At the r²SCAN level, V5Cr4Ir (space group P4/mmm, no. 123) shows a mean Bader charge on vanadium atoms of 0.61 e, a mean Bader charge on chromium atoms of -0.40 e and a mean Bader charge on iridium atoms of -1.42 e.